First-principles data

r2SCAN predicts that the (100) surface of Sr2CaBN3 [P4/mmm] (ending in half a plane of Sr2N over CaBN2) (remark: The ionisation energy lies outside the usual range, so it may be wrong) has a surface energy of 0.77 J/m2.
r2SCAN with HSE06 band edges gives a La self-interstitial in La₂MoO₆ [I4₁/acd, #142] (growth conditions most conducive to defect formation) a formation energy with Fermi level in mid gap of 1.86 eV.
r2SCAN+rVV10 gives the (110) surface of Ba8AgBi5 [I-4] (ending in half a plane of Ag over Ba) a mean surface energy of 0.58 J/m² and a mean tensile surface stress averaged over directions of -0.2 N/m.
r2SCAN gives the Dy₂CoGe₂(20-1) surface [C2/m, #12] (outermost layer Dy, subsurface DyGe) a work function of 2.84 eV.